Simulation summary

SCAN run on orthorhombic RhTa [Pnma] finished: mean density of states in a window of roughly ±0.4 eV centred on E_F = 0.721 states/eV per atom
PBEsol run on tetragonal Al₃Mn₂Pd [P4/mmm], without spin polarization finished: mean density of states in a window of roughly ±0.4 eV centred on E_F = 1.079 states/eV per atom, energy relative to the FM-initialized state = 196.6 meV per Mn atom
HISS run on orthorhombic AgAu₄Cd₂In₆Y₄Zn [Imm2] finished: mean density of states in a window of roughly ±0.4 eV centred on E_F = 0.241 states/eV per atom
rev-vdW-DF2 run on monoclinic ordered HfS₁.₅Te₀.₅ [C2/m], -2% uniaxial strain parallel to [010] finished: mean density of states in a window of roughly ±0.4 eV centred on E_F = 0.192 states/eV per atom, strain-induced change in total energy = 2.975 meV per atom, uniaxial normal stress (compression negative) = -1.677 GPa
rev-vdW-DF2 run on CrPt3Te8 [C2/m] finished: mean density of states in a window of roughly ±0.4 eV centred on E_F = 0.353 states/eV per atom, DOS spin polarization near E_F = -2.34 %, maximum site-projected spin moment = 2.814 μ_B
r²SCAN run on monoclinic Bi₃La₄Te [P2/c], +1% isotropic strain within the (100) plane finished: mean density of states in a window of roughly ±0.4 eV centred on E_F = 0.358 states/eV per atom, strain-induced change in total energy = 1.738 meV per atom, average in-plane stress (σ_xx + σ_yy)/2 (tensile > 0) = 0.760 GPa
revTPSS run on orthorhombic CaCdCu₄O₆ [Pmm2], -0.5% isotropic strain within the (001) plane finished: mean density of states in a window of roughly ±0.4 eV centred on E_F = 0.290 states/eV per atom
PBEsol run on CrPd5Te [P4/mmm], at 16 GPa finished: mean density of states in a window of roughly ±0.4 eV centred on E_F = 0.717 states/eV per atom, maximum site-projected spin moment = 3.103 μ_B
r²SCAN+SOC run on MgHg2Hf3Ti3Ag3 [Cmm2], +1% uniaxial strain along [010] finished: mean density of states in a window of roughly ±0.4 eV centred on E_F = 0.555 states/eV per atom
r²SCAN run on UPt2In [I4/mmm], +1% biaxial strain in the (001) plane (remark: doubtful) finished: mean density of states in a window of roughly ±0.4 eV centred on E_F = 0.909 states/eV per atom, maximum site-projected spin moment = 2.207 μ_B, strain-induced change in total energy = 1.943 meV per atom, average in-plane stress (σ_xx + σ_yy)/2 (tensile > 0) = 1.522 GPa
SG4 run on triclinic NiPdPt₂Se₈ [P1̄], lattice parameters set to Pt₂NiPdS₈ values finished: mean density of states in a window of roughly ±0.4 eV centred on E_F = 0.414 states/eV per atom
HSE06+D3(BJ) run on triclinic C₂₀H₂₀F₆O₄PS₁₂ [P1̄] finished: mean density of states in a window of roughly ±0.4 eV centred on E_F = 0.059 states/eV per atom
r²SCAN+rVV10 run on trigonal P₄S₇Sn [P3̄m1] finished: mean density of states in a window of roughly ±0.4 eV centred on E_F = 0.244 states/eV per atom
BEEF-vdW run on orthorhombic AsGa₃In₃Sb₅ [Pmm2] finished: mean density of states in a window of roughly ±0.4 eV centred on E_F = 0.403 states/eV per atom
TASK run on monoclinic As₂O₂S₃ [C2/c] (remark: doubtful) finished: mean density of states in a window of roughly ±0.4 eV centred on E_F = 0.204 states/eV per atom
r²SCAN+D3(BJ) run on trigonal Al₉N₂Y₃ [P3̄m1], lattice parameters set to Al₉In₃N₂ values finished: mean density of states in a window of roughly ±0.4 eV centred on E_F = 0.406 states/eV per atom
BEEF-vdW run on hexagonal GeRu₃Si₂Zr₃ [P6̄2c] finished: mean density of states in a window of roughly ±0.4 eV centred on E_F = 0.513 states/eV per atom
r²SCAN run on Mn3CoPtNi7 [Pmm2] finished: mean density of states in a window of roughly ±0.4 eV centred on E_F = 0.591 states/eV per atom, DOS spin polarization near E_F = -34.65 %, maximum site-projected spin moment = 3.733 μ_B
PBEsol run on monoclinic Co₇Fe₂Pt₃ [Cm], -2% isotropic strain within the (001) plane finished: mean density of states in a window of roughly ±0.4 eV centred on E_F = 1.062 states/eV per atom, DOS spin polarization near E_F = -42.75 %, maximum site-projected spin moment = 2.679 μ_B, strain-induced change in total energy = 13.63 meV per atom, average in-plane stress (σ_xx + σ_yy)/2 (tensile > 0) = -9.720 GPa
HSEsol+SOC run on Ni2Pd2Au3In2 [P-1], P-1 order with 43% unlike pairs finished: mean density of states in a window of roughly ±0.4 eV centred on E_F = 0.294 states/eV per atom
PBEsol run on BaCa3Rh6Cu2 [R3m], -2.4% uniaxial strain along [0001] finished: mean density of states in a window of roughly ±0.4 eV centred on E_F = 0.915 states/eV per atom, strain-induced change in total energy = 4.418 meV per atom, uniaxial normal stress (compression negative) = -3.480 GPa
r²SCAN run on AgFe2SbTe4 [Aem2] (remark: not the ground state) finished: mean density of states in a window of roughly ±0.4 eV centred on E_F = 0.561 states/eV per atom, DOS spin polarization near E_F = -40.38 %, maximum site-projected spin moment = 3.349 μ_B, energy difference ΔE with respect to the I4̄2m ordered configuration = -8.203 meV per atom
OFR2 run on rhombohedral IrMg₃O₆ [R3̄], +2% isotropic strain within the (0001) plane finished: mean density of states in a window of roughly ±0.4 eV centred on E_F = 0.625 states/eV per atom
EV93 run on Cu2ZnSnS4 [Ama2] finished: mean density of states in a window of roughly ±0.4 eV centred on E_F = 0.315 states/eV per atom